First-principles data

We ran r2SCAN meta-GGA on PtPdNi2Si2 (P3m1, no. 156) and found that its resistivity times mean free path, ρλ (along c) is 12.16 10⁻¹⁶ Ω m².
We ran r2SCAN meta-GGA on Ti2Nb3 (R-3m, no. 166) (on the lattice of Ti2W3) and found that its resistivity times mean free path, ρλ (along c) is 8.294 10⁻¹⁶ Ω m².